Calculated properties

Crystal, Space group, Method, Result
Ba2LaMoO6, P21/c, DFT-HSE06, largest unsigned sphere-projected magnetic moment among molybdenum sites 0.51 μB
cesium thallium nickel bromide (CsTlNiBr₄), P2₁/m, DFT-HSE06, largest unsigned sphere-projected magnetic moment among nickel sites 1.64 μB
Mn₄OF₆, P4₂/nmc, DFT-HSE06, largest unsigned sphere-projected magnetic moment among manganese sites 4.19 μB
cesium titanium sulfide (Cs₆TiS₄), P6₃mc, DFT-HSE06, largest unsigned sphere-projected magnetic moment among titanium sites 0.79 μB
sodium zinc beryllium fluoride (NaZnBe₂F₈), C2/m, DFT-HSE06, largest unsigned sphere-projected magnetic moment among fluorine sites 0.22 μB; largest unsigned sphere-projected magnetic moment among zinc sites 0.14 μB
cesium potassium mercury fluoride (Cs₃KHg₂F₉), P3̄m1, DFT-HSE06, largest unsigned sphere-projected magnetic moment among mercury sites 0.17 μB; largest unsigned sphere-projected magnetic moment among fluorine sites 0.12 μB
ScMo2O6, P21, DFT-HSE06, largest unsigned sphere-projected magnetic moment among molybdenum sites 1.02 μB
iron oxide (Fe₁₅O₁₆), P1, DFT-HSE06, largest unsigned sphere-projected magnetic moment among iron sites 3.98 μB; largest unsigned sphere-projected magnetic moment among oxygen sites 0.12 μB
ordered Ta₀.₅Nb₀.₅Se₂, P6̄m2, DFT-HSE06, largest unsigned sphere-projected magnetic moment among niobium sites 0.58 μB; largest unsigned sphere-projected magnetic moment among tantalum sites 0.45 μB
yttrium cobalt oxide (Y₂Co₂O₇), R3̄, DFT-HSE06, largest unsigned sphere-projected magnetic moment among cobalt sites 1.08 μB
actinium magnesium iron oxide (Ac₂MgFeO₆), C2/m, DFT-HSE06, largest unsigned sphere-projected magnetic moment among iron sites 3.30 μB; largest unsigned sphere-projected magnetic moment among oxygen sites 0.12 μB
PbV(PO4)2, C2/m, DFT-HSE06, largest unsigned sphere-projected magnetic moment among vanadium sites 0.79 μB
bismuth osmium oxide (Bi₆OsO₁₂), R3̄, DFT-HSE06, largest unsigned sphere-projected magnetic moment among osmium sites 0.89 μB
CuSiF₆·4H₂O, P2₁/c, DFT-HSE06, largest unsigned sphere-projected magnetic moment among copper sites 0.80 μB
alpha-Cu(NO₃)₂, -, DFT-HSE06, largest unsigned sphere-projected magnetic moment among copper sites 0.76 μB
FeVF6, R-3, DFT-HSE06, largest unsigned sphere-projected magnetic moment among iron sites 4.14 μB; largest unsigned sphere-projected magnetic moment among vanadium sites 1.51 μB
potassium lutetium nickel oxide (KLuNiO₃), Cmcm, DFT-HSE06, largest unsigned sphere-projected magnetic moment among nickel sites 1.57 μB
lithium lead chromium oxide (LiPbCrO₄), Imma, DFT-HSE06, largest unsigned sphere-projected magnetic moment among chromium sites 2.47 μB
Li3Mn2Cl7, Cmc21, DFT-HSE06, largest unsigned sphere-projected magnetic moment among manganese sites 4.48 μB
CaW(PO4)2, C2/m, DFT-HSE06, largest unsigned sphere-projected magnetic moment among tungsten sites 0.91 μB
KSbO3-type La₃Ir₃O₁₁, -, DFT-HSE06, largest unsigned sphere-projected magnetic moment among iridium sites 0.62 μB; largest unsigned sphere-projected magnetic moment among oxygen sites 0.24 μB
Tl₂Cu₂TeO₆, C2/m, DFT-HSE06, largest unsigned sphere-projected magnetic moment among copper sites 0.74 μB
Cu₂NiMn₃(PO₄)₆, P1, DFT-HSE06, largest unsigned sphere-projected magnetic moment among manganese sites 2.57 μB; largest unsigned sphere-projected magnetic moment among nickel sites 1.73 μB; largest unsigned sphere-projected magnetic moment among copper sites 0.82 μB
cesium gold fluoride (Cs₂AuF₄), P4/mmm, DFT-HSE06, largest unsigned sphere-projected magnetic moment among gold sites 0.57 μB; largest unsigned sphere-projected magnetic moment among fluorine sites 0.10 μB
Ce₄O₃N, Pm3̄m, DFT-HSE06, largest unsigned sphere-projected magnetic moment among cerium sites 0.96 μB
rubidium potassium chromium oxide (RbKCrO₃), P1̄, DFT-HSE06, largest unsigned sphere-projected magnetic moment among chromium sites 1.59 μB
MgZn2Fe3O8, R-3m, DFT-HSE06, largest unsigned sphere-projected magnetic moment among iron sites 3.91 μB; largest unsigned sphere-projected magnetic moment among oxygen sites 0.26 μB
potassium manganese indium chloride (KMnInCl₄), P2₁/m, DFT-HSE06, largest unsigned sphere-projected magnetic moment among manganese sites 4.30 μB
cerium titanium fluoride (CeTiF₇), P2₁, DFT-HSE06, largest unsigned sphere-projected magnetic moment among cerium sites 0.93 μB
CoCr₂GeO₆, R3, DFT-HSE06, largest unsigned sphere-projected magnetic moment among cobalt sites 2.56 μB; largest unsigned sphere-projected magnetic moment among chromium sites 2.50 μB
manganese titanium tantalum oxide (MnTiTaO₆), P4₂nm, DFT-HSE06, largest unsigned sphere-projected magnetic moment among manganese sites 3.37 μB
YNb2O6, C2/m, DFT-HSE06, largest unsigned sphere-projected magnetic moment among niobium sites 0.22 μB